First-principles data

formula  space group  system  method  result
La₈P₄S₃  C2/m  -  DFT-r2SCAN  D(E) averaged from about 0.4 eV below to about 0.4 eV above EF 0.541 states/eV per atom; VRH shear modulus G 40.82 GPa; isotropic Young's modulus in the Voigt–Reuss–Hill (VRH) scheme 102.6 GPa; Poisson's ratio (Hill) 0.257; polycrystalline P-wave velocity 4.904 km s⁻¹; isotropic aggregate VS 2.805 km s⁻¹
In₃Pt₁₂Fe  P4/mmm  V_Pt⁰ center (site 1 of 5), 32-atom supercell  DFT-PBEsol  D(E) averaged from about 0.4 eV below to about 0.4 eV above EF 0.694 states/eV per atom; spin polarization P close to the Fermi level 4.00 %; total spin moment ms of the cell 7.836 Bohr magnetons; maximum atom-resolved spin moment 3.254 Bohr magnetons
Sn₃ZrS₇Te  P3m1  V_Sn⁰ center (site 1 of 3), 36-atom supercell  HSEsol  D(E) averaged from about 0.4 eV below to about 0.4 eV above EF 0.024 states/eV per atom
TiTa₆C₇  R-3m  Mo_Ta center (site 3 of 3), 16.7% Mo doping  DFT-HSE06  D(E) averaged from about 0.4 eV below to about 0.4 eV above EF 0.277 states/eV per atom
Ti3Pd5  P4/mmm  In substituting for Ti (next to 9 Pd and 5 Ti), 8.33% In  DFT-r2SCAN  D(E) averaged from about 0.4 eV below to about 0.4 eV above EF 0.615 states/eV per atom
Ga₃Sc₅  C2/m  Hf_Sc center (site 3 of 4), 1 in every 20 substituted  BLYP  D(E) averaged from about 0.4 eV below to about 0.4 eV above EF 0.959 states/eV per atom
Al₆Cu₂NiPt  Cm  Mn_Pt center, 1 in every 4 substituted  SCAN+rVV10  D(E) averaged from about 0.4 eV below to about 0.4 eV above EF 0.242 states/eV per atom
PdCoAs₆  C2/m  Ge_As center (site 3 of 4), 1 in every 24 substituted  r²SCAN+rVV10  D(E) averaged from about 0.4 eV below to about 0.4 eV above EF 0.344 states/eV per atom
PtCaSi  P2₁3  Sn_Si center, 1 in every 16 substituted  DFT-r2SCAN  D(E) averaged from about 0.4 eV below to about 0.4 eV above EF 0.281 states/eV per atom
W₂Ti  I4/mmm  -  DFT-HSE06  D(E) averaged from about 0.4 eV below to about 0.4 eV above EF 0.823 states/eV per atom
L12 Rh₃Nb  -  Pd_Rh center, 4.17% Pd doping  vdW-DF-cx  D(E) averaged from about 0.4 eV below to about 0.4 eV above EF 0.666 states/eV per atom
ZrSc₂O  Cmmm  Xeᵢ⁰ center, 36-atom supercell  DFT-PBEsol  D(E) averaged from about 0.4 eV below to about 0.4 eV above EF 0.769 states/eV per atom
Sn₃Rh₄Sr₂Sb  P-4m2  V_Rh⁰ center (site 1 of 3), 30-atom supercell  DFT-HSE06  D(E) averaged from about 0.4 eV below to about 0.4 eV above EF 0.395 states/eV per atom
CuAgYCa  F-43m  -  HSE12  D(E) averaged from about 0.4 eV below to about 0.4 eV above EF 0.574 states/eV per atom
WNb₃Si₂C₆  P3m1  Ta_Nb center (site 1 of 3), 1 in every 9 substituted  SOGGA  D(E) averaged from about 0.4 eV below to about 0.4 eV above EF 0.441 states/eV per atom
ZrYAs  I4/mmm  As_Y⁰ center, 30-atom supercell  DFT-PBEsol  D(E) averaged from about 0.4 eV below to about 0.4 eV above EF 0.784 states/eV per atom